First-principles data

HSE06 ΔSCF on r²SCAN geometries predicts that a vacancy of Be next to interstitial H in wurtzite BeO [P63mc] (charge -1, atom: Be with 4 O at 1.57 to 1.69 Å, 2.6 Å from the defect) (remark: such values missed their lab check, which had only other elements) has a core-level Be 1s binding-energy shift (relative to the perfect crystal) of -1.01 eV.